Relaxed structures from a DFT study of the etch step (*O)3Si(OH) + HF(g) + H2O(g) → (*O)3SiF + H2O(g) + H2O(g) (HF replacing OH, with H2O as the proton's relay) on α-quartz SiO2(10-10) with 7.6 vicinal silanols per nm²

They can include metastable forms, forms that only their symmetry keeps from distorting, and reference structures, such as a clean host or a free molecule. Many lattices were held, and may come from another functional. Learned potentials proposed many of the starting structures, and made any amorphous part.

A slab (1 F, 23 H, 71 O and 30 Si atoms), relaxed in r2SCAN+rVV10 with the first 50 atoms held:
125
Lattice="11.1211 0 0 0.9374 11.7659 0 0 0 25" pbc="T T F"
O 2.27 1.44 6
O 9.13 3.794 6
O 4.869 6.147 6
O 11.729 8.5 6
O 7.468 10.853 6
H 9.507 0.821 6.15
H 1.326 1.627 6.058
H 5.245 3.174 6.15
H 8.186 3.98 6.058
H 0.985 5.527 6.15
H 3.925 6.333 6.058
H 7.845 7.88 6.15
H 10.785 8.686 6.058
H 3.584 10.234 6.15
H 6.524 11.04 6.058
O 10.154 1.363 6.607
O 5.893 3.716 6.607
O 1.633 6.069 6.607
O 8.493 8.422 6.607
O 4.232 10.776 6.607
Si 2.844 0.477 7.166
Si 9.704 2.83 7.166
Si 5.443 5.183 7.166
Si 1.182 7.536 7.166
Si 8.042 9.889 7.166
O 4.239 1.069 7.729
O 11.099 3.422 7.729
O 6.838 5.776 7.729
O 2.577 8.129 7.729
O 9.437 10.482 7.729
O 1.736 0.404 8.335
O 8.596 2.757 8.335
O 4.335 5.111 8.335
O 11.195 7.464 8.335
O 6.935 9.817 8.335
O 6.589 1.14 8.897
O 2.328 3.493 8.897
O 9.188 5.846 8.897
O 4.928 8.199 8.897
O 11.788 10.553 8.897
Si 5.005 1.33 9.123
Si 0.744 3.684 9.123
Si 7.604 6.037 9.123
Si 3.343 8.39 9.123
Si 10.203 10.743 9.123
Si 8.002 1.723 9.425
Si 3.741 4.076 9.425
Si 10.601 6.429 9.425
Si 6.34 8.782 9.425
Si 2.079 11.135 9.425
O 4.75 2.838 9.646
O 9.007 0.483 9.652
O 0.485 5.19 9.651
O 7.343 7.542 9.656
O 3.081 9.894 9.656
O 4.424 0.282 10.218
O 11.325 2.635 10.228
O 7.079 4.986 10.222
O 2.804 7.342 10.226
O 9.624 9.688 10.196
O 0.941 0.149 10.823
O 7.823 2.514 10.822
O 3.55 4.855 10.819
O 10.404 7.218 10.816
O 6.091 9.558 10.817
Si 0.661 1.633 11.409
Si 7.608 4.013 11.39
Si 3.232 6.327 11.402
Si 10.034 8.685 11.385
Si 5.81 11.042 11.399
O 9.001 4.573 12.009
O 7.181 11.598 12.034
O 2.01 2.185 12.097
O 4.574 6.866 12.133
O 11.342 9.278 12.127
O 1.983 6.217 12.415
O 8.768 8.549 12.373
O 10.573 1.544 12.476
O 6.473 4.006 12.53
O 4.634 10.945 12.518
O 4.457 2.396 13.015
O 9.543 11.636 13.116
O 2.606 9.333 13.222
Si 7.04 0.157 13.397
Si 2.891 2.535 13.407
O 11.234 4.646 13.438
O 6.906 6.979 13.425
Si 9.65 4.912 13.455
Si 5.314 7.187 13.534
Si 1.033 9.589 13.48
Si 9.983 0.561 13.615
Si 5.861 2.948 13.587
Si 4.046 9.94 13.634
Si 1.583 5.284 13.681
Si 8.357 7.664 13.668
O 6.889 1.722 13.775
O 2.63 4.075 13.833
O 9.415 6.455 13.851
O 5.067 8.737 13.913
O 11.963 11.13 13.93
O 2.657 1.543 14.641
O 9.011 3.936 14.61
O 7.44 11.017 14.631
O 4.77 6.207 14.722
O 11.676 8.597 14.69
H 9.471 2.313 14.917
H 8.099 4.088 14.899
O 9.791 1.385 14.997
O 5.794 3.668 15.042
O 1.766 6.164 15.031
H 3.832 6.27 14.982
H 1.326 7.04 15.033
O 8.517 8.569 14.995
H 10.748 8.642 14.978
H 8.089 9.458 14.983
F 3.876 10.686 15.013
H 5.386 4.56 15.056
H 1.917 1.515 15.319
H 6.833 11.521 15.256
H 4.083 0.949 15.592
O 4.923 0.768 16.065
H 11.149 1.259 16.116
H 5.303 1.641 16.231
O 0.922 1.258 16.518
H 1.081 0.35 16.795

A slab (1 F, 23 H, 71 O and 30 Si atoms), relaxed in r2SCAN+rVV10 with the first 50 atoms held:
125
Lattice="11.1211 0 0 0.9374 11.7659 0 0 0 25" pbc="T T F"
O 2.27 1.44 6
O 9.13 3.794 6
O 4.869 6.147 6
O 11.729 8.5 6
O 7.468 10.853 6
H 9.507 0.821 6.15
H 1.326 1.627 6.058
H 5.245 3.174 6.15
H 8.186 3.98 6.058
H 0.985 5.527 6.15
H 3.925 6.333 6.058
H 7.845 7.88 6.15
H 10.785 8.686 6.058
H 3.584 10.234 6.15
H 6.524 11.04 6.058
O 10.154 1.363 6.607
O 5.893 3.716 6.607
O 1.633 6.069 6.607
O 8.493 8.422 6.607
O 4.232 10.776 6.607
Si 2.844 0.477 7.166
Si 9.704 2.83 7.166
Si 5.443 5.183 7.166
Si 1.182 7.536 7.166
Si 8.042 9.889 7.166
O 4.239 1.069 7.729
O 11.099 3.422 7.729
O 6.838 5.776 7.729
O 2.577 8.129 7.729
O 9.437 10.482 7.729
O 1.736 0.404 8.335
O 8.596 2.757 8.335
O 4.335 5.111 8.335
O 11.195 7.464 8.335
O 6.935 9.817 8.335
O 6.589 1.14 8.897
O 2.328 3.493 8.897
O 9.188 5.846 8.897
O 4.928 8.199 8.897
O 11.788 10.553 8.897
Si 5.005 1.33 9.123
Si 0.744 3.684 9.123
Si 7.604 6.037 9.123
Si 3.343 8.39 9.123
Si 10.203 10.743 9.123
Si 8.002 1.723 9.425
Si 3.741 4.076 9.425
Si 10.601 6.429 9.425
Si 6.34 8.782 9.425
Si 2.079 11.135 9.425
O 3.084 9.897 9.647
O 9.007 0.482 9.653
O 4.744 2.836 9.652
O 0.484 5.19 9.654
O 7.345 7.542 9.658
O 4.472 0.283 10.229
O 11.322 2.629 10.208
O 7.026 4.981 10.201
O 2.815 7.353 10.248
O 9.626 9.688 10.203
O 0.962 0.157 10.82
O 7.792 2.498 10.817
O 3.526 4.86 10.817
O 10.385 7.212 10.819
O 6.136 9.564 10.824
Si 0.677 1.645 11.389
Si 7.443 3.97 11.384
Si 3.191 6.319 11.433
Si 10.13 8.707 11.375
Si 5.863 11.05 11.41
O 11.509 9.299 11.971
O 2.031 2.21 12.073
O 8.772 4.547 12.095
O 7.225 11.587 12.099
O 4.514 6.824 12.218
O 10.58 1.575 12.436
O 6.199 3.835 12.4
O 1.932 6.212 12.436
O 8.999 8.648 12.527
O 4.642 10.987 12.467
O 6.95 7.063 13.137
O 2.699 9.302 13.173
O 11.143 4.557 13.254
O 9.591 11.75 13.257
O 4.308 2.284 13.424
Si 1.132 9.608 13.366
Si 7.063 0.181 13.475
Si 2.721 2.547 13.499
Si 9.574 4.835 13.462
Si 5.381 7.264 13.491
Si 10.095 0.61 13.636
Si 8.385 7.628 13.614
Si 4.094 10 13.621
Si 5.77 2.934 13.681
Si 1.428 5.279 13.67
O 0.949 11.148 13.802
O 6.809 1.717 13.882
O 2.495 4.087 13.9
O 9.379 6.389 13.865
O 5.166 8.823 13.875
O 11.671 8.653 14.562
O 2.12 1.556 14.661
O 9.035 3.868 14.667
H 7.838 10.092 14.731
O 7.492 11.018 14.705
O 4.982 6.366 14.796
H 1.198 1.673 14.949
H 8.106 3.936 14.947
O 10.195 1.43 15.028
H 9.761 2.31 15.035
O 5.932 3.835 15.012
H 5.518 4.728 14.995
O 1.31 6.103 15.037
H 1.031 7.035 14.972
O 8.294 8.507 14.986
H 10.849 8.909 14.996
O 3.915 10.813 15.014
H 3.579 11.741 14.951
H 5.243 6.818 15.624
H 7.653 8.2 15.677
H 6.506 10.717 16.208
H 5 10.459 16.261
F 6.32 7.969 16.572
H 6.056 9.036 16.691
O 5.832 10.266 16.762

A slab (1 F, 23 H, 71 O and 30 Si atoms), relaxed in r2SCAN+rVV10 with the first 50 atoms held:
125
Lattice="11.1211 0 0 0.9374 11.7659 0 0 0 25" pbc="T T F"
O 2.27 1.44 6
O 9.13 3.794 6
O 4.869 6.147 6
O 11.729 8.5 6
O 7.468 10.853 6
H 9.507 0.821 6.15
H 1.326 1.627 6.058
H 5.245 3.174 6.15
H 8.186 3.98 6.058
H 0.985 5.527 6.15
H 3.925 6.333 6.058
H 7.845 7.88 6.15
H 10.785 8.686 6.058
H 3.584 10.234 6.15
H 6.524 11.04 6.058
O 10.154 1.363 6.607
O 5.893 3.716 6.607
O 1.633 6.069 6.607
O 8.493 8.422 6.607
O 4.232 10.776 6.607
Si 2.844 0.477 7.166
Si 9.704 2.83 7.166
Si 5.443 5.183 7.166
Si 1.182 7.536 7.166
Si 8.042 9.889 7.166
O 4.239 1.069 7.729
O 11.099 3.422 7.729
O 6.838 5.776 7.729
O 2.577 8.129 7.729
O 9.437 10.482 7.729
O 1.736 0.404 8.335
O 8.596 2.757 8.335
O 4.335 5.111 8.335
O 11.195 7.464 8.335
O 6.935 9.817 8.335
O 6.589 1.14 8.897
O 2.328 3.493 8.897
O 9.188 5.846 8.897
O 4.928 8.199 8.897
O 11.788 10.553 8.897
Si 5.005 1.33 9.123
Si 0.744 3.684 9.123
Si 7.604 6.037 9.123
Si 3.343 8.39 9.123
Si 10.203 10.743 9.123
Si 8.002 1.723 9.425
Si 3.741 4.076 9.425
Si 10.601 6.429 9.425
Si 6.34 8.782 9.425
Si 2.079 11.135 9.425
O 7.345 7.543 9.649
O 9.006 0.483 9.651
O 4.743 2.835 9.656
O 0.483 5.189 9.655
O 3.087 9.896 9.653
O 4.464 0.28 10.221
O 0.211 2.639 10.228
O 7.042 4.982 10.203
O 2.748 7.333 10.201
O 9.657 9.696 10.229
O 0.971 0.162 10.818
O 7.804 2.51 10.817
O 3.509 4.848 10.819
O 10.391 7.213 10.822
O 6.15 9.563 10.823
Si 0.646 1.631 11.408
Si 7.466 3.984 11.393
Si 3.209 6.333 11.38
Si 10.157 8.708 11.408
Si 5.886 11.051 11.389
O 4.583 6.929 11.981
O 11.554 9.266 12.002
O 7.258 11.604 12.049
O 8.785 4.557 12.131
O 1.976 2.19 12.153
O 10.513 1.528 12.414
O 6.199 3.871 12.388
O 2.049 6.221 12.501
O 4.688 10.978 12.471
O 9.016 8.656 12.551
O 6.997 7.002 12.971
O 11.146 4.672 13.293
Si 5.44 7.217 13.308
O 2.732 9.342 13.265
Si 7.057 0.194 13.445
O 4.323 2.304 13.424
Si 1.132 9.582 13.434
O 9.575 11.692 13.373
Si 2.729 2.513 13.547
Si 9.561 4.889 13.508
Si 8.341 7.655 13.63
Si 4.171 9.964 13.616
Si 10.096 0.58 13.663
Si 5.792 2.956 13.662
Si 1.468 5.283 13.688
O 6.844 1.744 13.81
O 5.207 8.743 13.804
O 0.976 11.148 13.802
O 2.474 4.053 13.968
O 9.329 6.421 13.954
O 5 6.213 14.513
O 11.588 8.747 14.627
O 7.385 11.028 14.649
O 2.217 1.494 14.726
O 9.074 3.876 14.697
H 0.651 7.799 14.771
H 7.875 9.389 14.939
H 6.453 11.165 14.879
O 10.247 1.441 15.026
H 1.28 1.532 14.988
H 9.822 2.325 15.026
O 5.988 3.817 15.015
H 8.145 3.913 14.983
H 5.625 4.732 14.958
O 1.286 6.179 15.033
O 7.964 8.416 15.005
O 4.273 10.769 15.041
H 3.848 11.659 15.062
H 4.407 6.56 15.219
H 2.051 6.421 15.578
H 6.06 8.578 16.344
H 4.929 9.648 16.32
F 3.554 7.218 16.391
H 4.278 7.939 16.624
O 5.244 8.851 16.798

A slab (1 F, 23 H, 71 O and 30 Si atoms), relaxed in r2SCAN+rVV10 with the first 50 atoms held:
125
Lattice="11.1211 0 0 0.9374 11.7659 0 0 0 25" pbc="T T F"
O 2.27 1.44 6
O 9.13 3.794 6
O 4.869 6.147 6
O 11.729 8.5 6
O 7.468 10.853 6
H 9.507 0.821 6.15
H 1.326 1.627 6.058
H 5.245 3.174 6.15
H 8.186 3.98 6.058
H 0.985 5.527 6.15
H 3.925 6.333 6.058
H 7.845 7.88 6.15
H 10.785 8.686 6.058
H 3.584 10.234 6.15
H 6.524 11.04 6.058
O 10.154 1.363 6.607
O 5.893 3.716 6.607
O 1.633 6.069 6.607
O 8.493 8.422 6.607
O 4.232 10.776 6.607
Si 2.844 0.477 7.166
Si 9.704 2.83 7.166
Si 5.443 5.183 7.166
Si 1.182 7.536 7.166
Si 8.042 9.889 7.166
O 4.239 1.069 7.729
O 11.099 3.422 7.729
O 6.838 5.776 7.729
O 2.577 8.129 7.729
O 9.437 10.482 7.729
O 1.736 0.404 8.335
O 8.596 2.757 8.335
O 4.335 5.111 8.335
O 11.195 7.464 8.335
O 6.935 9.817 8.335
O 6.589 1.14 8.897
O 2.328 3.493 8.897
O 9.188 5.846 8.897
O 4.928 8.199 8.897
O 11.788 10.553 8.897
Si 5.005 1.33 9.123
Si 0.744 3.684 9.123
Si 7.604 6.037 9.123
Si 3.343 8.39 9.123
Si 10.203 10.743 9.123
Si 8.002 1.723 9.425
Si 3.741 4.076 9.425
Si 10.601 6.429 9.425
Si 6.34 8.782 9.425
Si 2.079 11.135 9.425
O 9.005 0.482 9.653
O 4.748 2.836 9.651
O 0.484 5.19 9.651
O 7.343 7.542 9.656
O 3.083 9.896 9.655
O 4.426 0.277 10.208
O 11.31 2.634 10.221
O 7.064 4.985 10.216
O 2.794 7.345 10.222
O 9.636 9.692 10.21
O 0.941 0.153 10.821
O 7.815 2.505 10.822
O 3.55 4.864 10.816
O 10.406 7.216 10.817
O 6.121 9.564 10.819
Si 0.668 1.641 11.403
Si 7.522 3.988 11.395
Si 3.211 6.33 11.403
Si 10.054 8.684 11.396
Si 5.797 11.04 11.391
O 2.036 2.218 12.041
O 8.878 4.549 12.086
O 4.539 6.892 12.144
O 11.368 9.274 12.136
O 7.139 11.626 12.076
O 6.299 3.913 12.437
O 1.95 6.22 12.402
O 8.792 8.548 12.394
O 10.591 1.543 12.487
O 4.583 10.928 12.454
O 9.528 11.685 13.179
O 4.369 2.305 13.283
O 2.6 9.332 13.345
Si 7.023 0.199 13.417
O 11.189 4.642 13.409
O 6.886 6.995 13.408
Si 2.771 2.536 13.457
Si 9.602 4.886 13.492
Si 5.295 7.227 13.531
Si 1.014 9.579 13.522
Si 10.003 0.585 13.645
Si 5.8 2.96 13.648
Si 1.531 5.296 13.671
Si 8.347 7.651 13.669
Si 4.048 9.992 13.659
O 6.846 1.742 13.837
O 2.589 4.097 13.827
O 9.384 6.435 13.878
O 5.087 8.784 13.905
O 11.939 11.123 13.957
O 2.138 1.656 14.641
O 7.456 11.002 14.649
O 9.009 3.921 14.676
O 4.753 6.265 14.735
O 11.6 8.585 14.702
H 2.499 0.756 14.783
H 8.075 4.013 14.933
O 9.837 1.397 15.038
H 9.554 2.34 14.984
O 5.906 3.803 15.025
H 5.466 4.68 15.039
O 1.699 6.176 15.02
H 3.811 6.299 14.981
H 1.254 7.05 15.036
O 8.509 8.544 15.009
H 10.666 8.629 14.969
H 8.106 9.439 14.983
O 4.06 10.944 14.975
H 6.561 11.134 14.989
H 3.495 10.662 15.743
H 10.663 0.787 16.411
F 2.385 10.291 16.786
H 1.735 11.046 16.945
O 11.029 0.341 17.213
H 10.266 0.041 17.716

A slab (1 F, 23 H, 71 O and 30 Si atoms), relaxed in r2SCAN+rVV10 with the first 50 atoms held:
125
Lattice="11.1211 0 0 0.9374 11.7659 0 0 0 25" pbc="T T F"
O 2.27 1.44 6
O 9.13 3.794 6
O 4.869 6.147 6
O 11.729 8.5 6
O 7.468 10.853 6
H 9.507 0.821 6.15
H 1.326 1.627 6.058
H 5.245 3.174 6.15
H 8.186 3.98 6.058
H 0.985 5.527 6.15
H 3.925 6.333 6.058
H 7.845 7.88 6.15
H 10.785 8.686 6.058
H 3.584 10.234 6.15
H 6.524 11.04 6.058
O 10.154 1.363 6.607
O 5.893 3.716 6.607
O 1.633 6.069 6.607
O 8.493 8.422 6.607
O 4.232 10.776 6.607
Si 2.844 0.477 7.166
Si 9.704 2.83 7.166
Si 5.443 5.183 7.166
Si 1.182 7.536 7.166
Si 8.042 9.889 7.166
O 4.239 1.069 7.729
O 11.099 3.422 7.729
O 6.838 5.776 7.729
O 2.577 8.129 7.729
O 9.437 10.482 7.729
O 1.736 0.404 8.335
O 8.596 2.757 8.335
O 4.335 5.111 8.335
O 11.195 7.464 8.335
O 6.935 9.817 8.335
O 6.589 1.14 8.897
O 2.328 3.493 8.897
O 9.188 5.846 8.897
O 4.928 8.199 8.897
O 11.788 10.553 8.897
Si 5.005 1.33 9.123
Si 0.744 3.684 9.123
Si 7.604 6.037 9.123
Si 3.343 8.39 9.123
Si 10.203 10.743 9.123
Si 8.002 1.723 9.425
Si 3.741 4.076 9.425
Si 10.601 6.429 9.425
Si 6.34 8.782 9.425
Si 2.079 11.135 9.425
O 9.005 0.481 9.655
O 4.743 2.835 9.652
O 0.483 5.189 9.652
O 7.347 7.543 9.654
O 3.084 9.897 9.652
O 4.456 0.286 10.231
O 11.315 2.631 10.211
O 7.018 4.981 10.195
O 2.809 7.35 10.24
O 9.64 9.69 10.205
O 0.947 0.154 10.82
O 7.793 2.503 10.817
O 3.542 4.863 10.819
O 10.403 7.212 10.819
O 6.139 9.567 10.82
Si 0.617 1.63 11.399
Si 7.435 3.975 11.383
Si 3.24 6.335 11.425
Si 10.06 8.683 11.386
Si 5.823 11.038 11.409
O 1.942 2.191 12.141
O 8.754 4.575 12.094
O 4.591 6.89 12.132
O 11.385 9.258 12.12
O 7.156 11.601 12.136
O 10.468 1.525 12.389
O 6.183 3.839 12.389
O 8.813 8.586 12.396
O 4.585 10.918 12.446
O 2.007 6.229 12.461
O 11.147 4.605 13.208
O 2.613 9.326 13.333
O 4.272 2.296 13.409
Si 9.581 4.892 13.441
O 6.916 7.047 13.381
O 9.508 11.718 13.383
Si 6.982 0.196 13.513
Si 2.684 2.547 13.533
Si 5.318 7.235 13.536
Si 1.037 9.626 13.477
Si 10.021 0.63 13.659
Si 5.731 2.965 13.679
Si 1.435 5.3 13.665
Si 8.38 7.669 13.66
Si 4.058 9.992 13.663
O 9.419 6.449 13.834
O 0.893 11.186 13.845
O 6.765 1.742 13.896
O 2.459 4.083 13.939
O 5.086 8.787 13.944
O 2.13 1.559 14.72
O 9.047 3.939 14.662
O 4.742 6.254 14.685
O 11.586 8.741 14.743
O 7.397 10.985 14.721
H 10.63 8.784 14.946
H 2.74 0.028 14.966
O 10.167 1.505 15.009
H 1.203 1.65 15.001
H 9.744 2.393 15.008
O 5.879 3.866 15.005
H 8.125 4.027 14.957
H 5.434 4.748 14.991
O 1.289 6.135 15.027
H 0.938 7.04 14.967
O 8.579 8.553 15.005
H 8.13 9.425 15.027
O 4.042 10.874 15.031
H 6.489 11.076 15.04
H 4.416 6.64 15.543
H 1.758 9.055 16.265
H 3.063 9.903 16.291
O 2.57 9.21 16.773
F 4.021 7.258 16.92
H 3.396 8.034 16.875

A slab (1 F, 23 H, 71 O and 30 Si atoms), relaxed in r2SCAN+rVV10 with the first 50 atoms held:
125
Lattice="11.1211 0 0 0.9374 11.7659 0 0 0 25" pbc="T T F"
O 2.27 1.44 6
O 9.13 3.794 6
O 4.869 6.147 6
O 11.729 8.5 6
O 7.468 10.853 6
H 9.507 0.821 6.15
H 1.326 1.627 6.058
H 5.245 3.174 6.15
H 8.186 3.98 6.058
H 0.985 5.527 6.15
H 3.925 6.333 6.058
H 7.845 7.88 6.15
H 10.785 8.686 6.058
H 3.584 10.234 6.15
H 6.524 11.04 6.058
O 10.154 1.363 6.607
O 5.893 3.716 6.607
O 1.633 6.069 6.607
O 8.493 8.422 6.607
O 4.232 10.776 6.607
Si 2.844 0.477 7.166
Si 9.704 2.83 7.166
Si 5.443 5.183 7.166
Si 1.182 7.536 7.166
Si 8.042 9.889 7.166
O 4.239 1.069 7.729
O 11.099 3.422 7.729
O 6.838 5.776 7.729
O 2.577 8.129 7.729
O 9.437 10.482 7.729
O 1.736 0.404 8.335
O 8.596 2.757 8.335
O 4.335 5.111 8.335
O 11.195 7.464 8.335
O 6.935 9.817 8.335
O 6.589 1.14 8.897
O 2.328 3.493 8.897
O 9.188 5.846 8.897
O 4.928 8.199 8.897
O 11.788 10.553 8.897
Si 5.005 1.33 9.123
Si 0.744 3.684 9.123
Si 7.604 6.037 9.123
Si 3.343 8.39 9.123
Si 10.203 10.743 9.123
Si 8.002 1.723 9.425
Si 3.741 4.076 9.425
Si 10.601 6.429 9.425
Si 6.34 8.782 9.425
Si 2.079 11.135 9.425
O 9.005 0.482 9.655
O 4.744 2.835 9.652
O 0.483 5.189 9.652
O 7.347 7.543 9.654
O 3.084 9.897 9.652
O 4.455 0.286 10.229
O 11.312 2.631 10.211
O 7.019 4.982 10.197
O 2.808 7.349 10.239
O 9.641 9.691 10.207
O 0.945 0.154 10.82
O 7.793 2.504 10.817
O 3.538 4.862 10.819
O 10.402 7.212 10.819
O 6.139 9.568 10.82
Si 0.612 1.63 11.398
Si 7.433 3.975 11.385
Si 3.237 6.334 11.424
Si 10.061 8.684 11.388
Si 5.823 11.039 11.407
O 1.936 2.191 12.141
O 8.749 4.574 12.103
O 4.59 6.887 12.129
O 11.384 9.257 12.126
O 7.157 11.603 12.133
O 10.462 1.521 12.386
O 6.178 3.836 12.387
O 8.813 8.587 12.397
O 4.585 10.922 12.444
O 2.007 6.23 12.463
O 11.145 4.606 13.209
O 2.614 9.33 13.332
O 4.268 2.292 13.406
Si 9.58 4.895 13.446
O 6.917 7.044 13.379
O 9.504 11.717 13.39
Si 6.978 0.195 13.514
Si 2.681 2.545 13.532
Si 5.319 7.237 13.531
Si 1.038 9.626 13.482
Si 10.017 0.63 13.661
Si 5.725 2.962 13.678
Si 1.435 5.3 13.667
Si 8.379 7.671 13.662
Si 4.061 9.994 13.66
O 9.42 6.452 13.838
O 6.761 1.741 13.897
O 2.458 4.082 13.938
O 5.092 8.791 13.934
O 12.01 11.186 13.852
O 2.126 1.559 14.719
O 9.049 3.946 14.671
O 4.735 6.261 14.682
O 11.596 8.737 14.749
O 7.384 10.985 14.718
H 2.74 0.028 14.965
O 10.165 1.513 15.005
H 1.197 1.648 14.995
H 9.744 2.401 15.003
O 5.868 3.865 15.003
H 8.126 4.032 14.962
H 5.424 4.747 14.982
O 1.287 6.131 15.03
H 0.931 7.034 14.967
O 8.571 8.553 15.008
H 10.643 8.788 14.961
H 8.11 9.417 15.035
O 4.044 10.875 15.029
H 6.477 11.083 15.037
H 4.496 6.662 15.56
H 1.82 8.974 16.271
H 3.082 9.887 16.285
O 2.627 9.171 16.771
F 4.236 7.351 16.938
H 3.543 8.066 16.89

A slab (1 F, 23 H, 71 O and 30 Si atoms), relaxed in r2SCAN+rVV10 with the first 50 atoms held:
125
Lattice="11.1211 0 0 0.9374 11.7659 0 0 0 25" pbc="T T F"
O 2.27 1.44 6
O 9.13 3.794 6
O 4.869 6.147 6
O 11.729 8.5 6
O 7.468 10.853 6
H 9.507 0.821 6.15
H 1.326 1.627 6.058
H 5.245 3.174 6.15
H 8.186 3.98 6.058
H 0.985 5.527 6.15
H 3.925 6.333 6.058
H 7.845 7.88 6.15
H 10.785 8.686 6.058
H 3.584 10.234 6.15
H 6.524 11.04 6.058
O 10.154 1.363 6.607
O 5.893 3.716 6.607
O 1.633 6.069 6.607
O 8.493 8.422 6.607
O 4.232 10.776 6.607
Si 2.844 0.477 7.166
Si 9.704 2.83 7.166
Si 5.443 5.183 7.166
Si 1.182 7.536 7.166
Si 8.042 9.889 7.166
O 4.239 1.069 7.729
O 11.099 3.422 7.729
O 6.838 5.776 7.729
O 2.577 8.129 7.729
O 9.437 10.482 7.729
O 1.736 0.404 8.335
O 8.596 2.757 8.335
O 4.335 5.111 8.335
O 11.195 7.464 8.335
O 6.935 9.817 8.335
O 6.589 1.14 8.897
O 2.328 3.493 8.897
O 9.188 5.846 8.897
O 4.928 8.199 8.897
O 11.788 10.553 8.897
Si 5.005 1.33 9.123
Si 0.744 3.684 9.123
Si 7.604 6.037 9.123
Si 3.343 8.39 9.123
Si 10.203 10.743 9.123
Si 8.002 1.723 9.425
Si 3.741 4.076 9.425
Si 10.601 6.429 9.425
Si 6.34 8.782 9.425
Si 2.079 11.135 9.425
O 4.751 2.842 9.643
O 3.08 9.895 9.649
O 9.008 0.481 9.658
O 0.482 5.188 9.657
O 7.343 7.54 9.659
O 11.295 2.63 10.201
O 7.063 4.981 10.216
O 2.807 7.334 10.219
O 9.607 9.681 10.181
O 4.474 0.306 10.272
O 0.952 0.159 10.818
O 7.819 2.502 10.824
O 3.523 4.845 10.824
O 10.404 7.211 10.819
O 6.128 9.584 10.808
Si 0.668 1.647 11.372
Si 7.532 3.987 11.392
Si 3.278 6.34 11.396
Si 10.077 8.697 11.36
Si 5.839 11.043 11.464
O 2.034 2.245 12.01
O 4.676 6.844 12.033
O 11.421 9.323 11.999
O 8.897 4.545 12.062
O 7.248 11.598 12.093
O 8.895 8.594 12.445
O 10.598 1.565 12.457
O 6.323 3.895 12.453
O 2.077 6.3 12.476
O 4.712 10.955 12.615
O 2.73 9.434 12.945
O 11.282 4.594 13.236
O 7.059 6.846 13.238
O 4.382 2.284 13.273
Si 1.183 9.61 13.306
O 9.604 11.742 13.344
Si 2.809 2.588 13.377
Si 9.705 4.864 13.422
Si 5.495 7.223 13.375
Si 7.071 0.19 13.465
Si 8.446 7.592 13.636
O 5.437 8.818 13.599
Si 10.126 0.596 13.66
Si 5.813 2.955 13.665
Si 1.564 5.316 13.657
Si 4.129 9.8 13.735
O 2.632 4.115 13.831
O 9.539 6.417 13.833
O 0.973 11.131 13.834
O 6.839 1.73 13.894
O 2.239 1.609 14.576
O 9.181 3.885 14.632
O 4.905 6.368 14.64
O 0.707 8.645 14.558
H 2.912 0.242 14.681
O 7.526 10.976 14.692
H 1.302 1.665 14.833
H 10.888 8.672 14.797
H 8.269 3.986 14.943
O 5.834 3.81 15.032
H 5.441 4.708 15.005
H 1.243 7.046 14.982
O 8.465 8.428 15.017
H 8.098 9.336 14.974
H 6.601 11.04 14.957
O 4.119 11.071 14.966
O 10.295 1.415 15.054
H 9.89 2.309 15.062
O 1.502 6.106 15.055
H 4.163 6.785 15.102
F 3.586 8.832 15.086
H 3.476 10.855 15.742
H 2.156 9.65 16.386
H 1.504 11.041 16.43
O 2.3 10.56 16.692
